Computed values

When a neutral W vacancy (next to 3 Se and 3 Te) in W2SSe2Te (P3m1) (24-atom cell) is calculated with DFT-LDA (remark: doubtful), the cell spin magnetic moment is 0.090 μ_B.
We ran r2SCAN meta-GGA on the (11-20) surface of Mo2Ru3Ni (P3m1) (5.4 Å film) and found that its work function is 4.4 eV.
When AlCoMn2 (F-43m) is calculated with SCAN, the maximum site-projected spin moment is 3.585 μ_B.
When a FeBa3Sb2O6(10-10) slab (P-3m1) (film 15.0 angstroms in thickness) is calculated with vdW-DF (remark: not the ground state), the average DOS within approximately ±0.2 eV of the Fermi level is 0.375 states/eV per atom, the degree of spin polarisation around EF is -47.74 % and the maximum site-projected spin moment is 3.628 μ_B.
We ran HISS+SOC on a zircon-type VLuO4(100) slab (I41/amd) (film 3.5 angstroms in thickness) and found that its CBM depth below vacuum is 3.1 eV.
We ran r²SCAN+D3(BJ) on La4MoSeS2Te8 (Cm) and found that its degree of spin polarisation around EF is -16.16 % and its maximum site-projected spin moment is 1.028 μ_B.
When a Ca substitutional on La in La4Si3 (I-43d) (Ca doping level: 6.25%) is calculated with MS0 (remark: doubtful), the average DOS within approximately ±0.4 eV of the Fermi level is 0.533 states/eV per atom.
When the (010) surface of Sc3SbSe2 (C2/c) (5.9 Å film) is calculated with HSE06 hybrid DFT, the average DOS within approximately ±0.2 eV of the Fermi level is 0.342 states/eV per atom.